Calculated properties

Task: estimate the HSE06 hybrid DFT result for Cs2NaPdCl6 [I4/mmm].
Answer: calculated E_gap 1.3 eV

Task: estimate the GGA-PBEsol result for ThNi8BeSi4 [I4/mcm].
Answer: magnetic moment 0.0 μB per atom

Task: estimate the r2SCAN meta-GGA result for Co2Mn2O5(OH)3 [Pm].
Answer: atomic volume 8 Å^3/atom

Q: What does r2SCAN+rVV10 give for ScCrBr6 [P-31c]?
A: The magnetic moment is 0.0 μB per atom.

Task: estimate the r2SCAN meta-GGA result for Sc6ZnGa [Fm-3m].
Answer: ΔE_f -0.2 eV/atom

Q: What does r2SCANh give for Ca6N3IBr2 [P-3m1]?
A: The calculated E_gap is 3.4 eV.

Q: What does r2SCAN meta-GGA give for LaIrAl2 [Cmcm]?
A: The magnetic moment is 0.0 μB per atom.

Task: estimate the GGA-PBE result for Re3Al [Pm-3n].
Answer: modulus of rigidity 114 GPa and modulus of elasticity in tension 302 GPa